gas-phase reaction CH3CH2NH2 → CH2NH2 + CH3 | a collision-limit estimate on PBE0-D3(BJ) with Lindemann falloff (remark: not checked against measurements) | log10 of an upper bound on the rate constant in s⁻¹ (300 °C, in 100 Pa of N2) -11.9
monolayer PtSSe on monolayer HfS2, Se-Pt-S from the bottom, in the stacking halfway between AbC AbC and AbC BcA, sites lettered from the bottom, anions in capitals, strained to a common lattice | optB86b-vdW (remark: not checked against measurements; sensitive to the choice of valence shells) | energy relative to AbC AbC stacking 23.99 meV per unit cell | interlayer spacing between the facing atomic planes 3.141 Å